Simulation summary

formula; space group; case; functional; remark; ²⁹Si Fermi contact term [MHz]; ²⁹Si dipolar hyperfine coupling T (A∥ = a_iso + 2T) [MHz]
diamond cubic silicon; -; As_{Si}-Zn_{Si} associate, charge 0, spin 1/2, about Cs symmetry, nucleus: Si with 4 Si at 2.35 to 2.36 Å, 3.81 Å from the atom with the most spin, mean of 2 alike, the lower in isotropic coupling's size of 2 such; PBEsol on HSE06 geometries; the isotropic part lacks core polarization; -4.52; -2.12
4H-silicon carbide; P6_3mc, No. 186; Ge_{Si}-Va_{C} associate, 4H polytype, charge -1, spin 1/2, on the hexagonal site of C and the hexagonal site of Si, about C1 symmetry, nucleus: Si with 3 C at 1.91 to 2.02 Å and 1 Si at 2.56 Å, 2.96 Å from the atom with the most spin; DD-PBE0 on HSE06 geometries; the isotropic part lacks core polarization; 12.1; -2.00
beta-silicon nitride; -; C_{Si}-O_{N} associate, charge 0, spin 1/2, on the N site with 3 Si at a mean 1.73 Å, about Cs symmetry, nucleus: Si with 4 N at 1.73 to 1.78 Å, 2.9 Å from the atom with the most spin, mean of 2 alike; PBEsol on HSE06 geometries; the isotropic part lacks core polarization; -56.2; -3.46